DFT results

r²SCAN run on orthorhombic RhIr (001) surface (Pmmn), 10.8 Å slab finished: electronic density of states near the Fermi level (within about 0.2 eV) = 1.241 states/eV per atom
BEEF-vdW run on tetragonal AgNiSc2 (110) surface (P4/mmm), 9.0 Å slab finished: electronic density of states near the Fermi level (within about 0.2 eV) = 0.932 states/eV per atom
PBEsol run on tetragonal AlRu2Mo (110) surface (P4/mmm), 4.2 Å slab finished: electronic density of states near the Fermi level (within about 0.2 eV) = 0.740 states/eV per atom
HISS run on orthorhombic CoNbTe2 (Cmce), nanosheet, 1-layer finished: electronic density of states near the Fermi level (within about 0.2 eV) = 0.322 states/eV per atom
BEEF-vdW run on Sb2CrS6 (C2/m), sheet, 2 layers finished: electronic density of states near the Fermi level (within about 0.2 eV) = 0.360 states/eV per atom, spin polarisation in the vicinity of the Fermi level = -31.96 %, largest atomic spin magnetic moment = 2.658 Bohr magnetons
HSE06 run on hexagonal FeMnAs (10-10) surface (P-62m), 21.4 Å slab finished: electronic density of states near the Fermi level (within about 0.2 eV) = 0.289 states/eV per atom, spin polarisation in the vicinity of the Fermi level = 14.62 %, largest atomic spin magnetic moment = 3.977 Bohr magnetons
optB86b-vdW run on hexagonal Al3Zn2NiY3 (10-10) surface (P-62m), 12.0 Å slab (remark: doubtful: the k-mesh, or the interpolation on it, may be too coarse) finished: electronic density of states near the Fermi level (within about 0.2 eV) = 0.762 states/eV per atom
PBEsol run on rhombohedral La3P2 (R-3m) finished: electronic density of states near the Fermi level (within about 0.2 eV) = 0.936 states/eV per atom, arithmetic mean of the Voigt and Reuss shear moduli = 8.50 GPa, E_Hill = 23.64 GPa, elastic modulus C11 = 74.14 GPa, elastic modulus C12 = 26.31 GPa, elastic modulus C13 = 18.29 GPa
r²SCAN run on Pd8Au2Te (C2/m), (100) surface, 13.7 Å film finished: electronic density of states near the Fermi level (within about 0.2 eV) = 0.749 states/eV per atom
r²SCAN run on monoclinic Y6AsSb5 (010) surface (C2/m), 12.8 Å slab finished: electronic density of states near the Fermi level (within about 0.2 eV) = 0.214 states/eV per atom
HSE12s run on Ti6ZnAs2 (P-62m), (10-10) surface, 11.9 Å film finished: electronic density of states near the Fermi level (within about 0.2 eV) = 0.678 states/eV per atom
HISS run on hexagonal Pt5Co (10-10) surface (P-62m), 8.2 Å slab finished: electronic density of states near the Fermi level (within about 0.2 eV) = 0.345 states/eV per atom, spin polarisation in the vicinity of the Fermi level = -39.90 %, largest atomic spin magnetic moment = 2.629 Bohr magnetons
rev-vdW-DF2 run on trigonal TiZr2HfN4 (11-20) surface (P3m1), 4.6 Å slab finished: electronic density of states near the Fermi level (within about 0.2 eV) = 0.644 states/eV per atom
PBEsol run on rhombohedral ordered Zr0.5Ti0.5C (11-20) surface (R-3m), 4.8 Å slab (remark: doubtful) finished: electronic density of states near the Fermi level (within about 0.2 eV) = 0.522 states/eV per atom
PBEsol run on monoclinic AuO (001) surface (C2/c), 10.2 Å slab finished: electronic density of states near the Fermi level (within about 0.2 eV) = 0.754 states/eV per atom
r²SCAN run on tetragonal Zn3AuSr (I4mm) finished: electronic density of states near the Fermi level (within about 0.2 eV) = 0.489 states/eV per atom
r²SCAN run on tetragonal ZnNi2Mn (I4/mmm) finished: electronic density of states near the Fermi level (within about 0.2 eV) = 0.355 states/eV per atom, average electron speed at the Fermi level = 6.576 10⁵ m/s, spin polarisation in the vicinity of the Fermi level = -6.46 %, largest atomic spin magnetic moment = 3.619 Bohr magnetons
r2SCAN+SOC run on Ti4MoBi (C2/m), (010) surface, 6.8 Å film finished: electronic density of states near the Fermi level (within about 0.2 eV) = 1.117 states/eV per atom
HSE06 run on Hf2Zn (I4/mmm), (100) surface, 6.4 Å film finished: electronic density of states near the Fermi level (within about 0.2 eV) = 0.960 states/eV per atom
PBEsol run on trigonal Al6Ni3Pt (11-20) surface (P3m1), 4.1 Å slab finished: electronic density of states near the Fermi level (within about 0.2 eV) = 0.747 states/eV per atom
r2SCAN+rVV10 run on rhombohedral In2Ti2N (10-11) surface (R-3m), 5.4 Å slab finished: electronic density of states near the Fermi level (within about 0.2 eV) = 0.884 states/eV per atom
HISS run on Ti5Zn4Al (P4/mmm), (110) surface, 7.9 Å film finished: electronic density of states near the Fermi level (within about 0.2 eV) = 0.314 states/eV per atom, spin polarisation in the vicinity of the Fermi level = -16.83 %, largest atomic spin magnetic moment = 1.579 Bohr magnetons
HSE06 run on trigonal Zr3C2N (P-3m1) finished: electronic density of states near the Fermi level (within about 0.2 eV) = 0.143 states/eV per atom
PBEsol run on Zn2Au2Ni, slab model of the (001) surface, thickness t ≈ 11 Å (ordered-cell indices) finished: electronic density of states near the Fermi level (within about 0.2 eV) = 0.457 states/eV per atom
PBEsol run on PbYbLi, slab model of the (11-20) surface, with a thickness of about 10 Å (remark: doubtful) finished: electronic density of states near the Fermi level (within about 0.2 eV) = 4.312 states/eV per atom
rev-vdW-DF2 run on rhombohedral VInCGe (R3m) finished: electronic density of states near the Fermi level (within about 0.2 eV) = 0.343 states/eV per atom, average electron speed at the Fermi level = 3.349 10⁵ m/s
HISS run on rhombohedral NbTiHf2N4 (11-20) surface (R3m), 7.8 Å slab finished: electronic density of states near the Fermi level (within about 0.2 eV) = 0.318 states/eV per atom
r²SCAN run on tetragonal CoRuCaAs2 (I-4m2) finished: electronic density of states near the Fermi level (within about 0.2 eV) = 0.402 states/eV per atom
MVS run on cubic MnV3 (Fm-3m) finished: electronic density of states near the Fermi level (within about 0.2 eV) = 1.031 states/eV per atom, average electron speed at the Fermi level = 3.974 10⁵ m/s
HISS run on MgTaRh2 (I4/mmm), (100) surface, 6.3 Å film finished: electronic density of states near the Fermi level (within about 0.2 eV) = 0.708 states/eV per atom
HSE06 run on tetragonal RhIr2 (I4/mmm) finished: electronic density of states near the Fermi level (within about 0.2 eV) = 0.728 states/eV per atom, average electron speed at the Fermi level = 7.941 10⁵ m/s
AM05 run on orthorhombic Ni5Si (010) surface (Cmmm), 20.4 Å slab finished: electronic density of states near the Fermi level (within about 0.2 eV) = 1.238 states/eV per atom, spin polarisation in the vicinity of the Fermi level = -17.54 %, largest atomic spin magnetic moment = 0.204 Bohr magnetons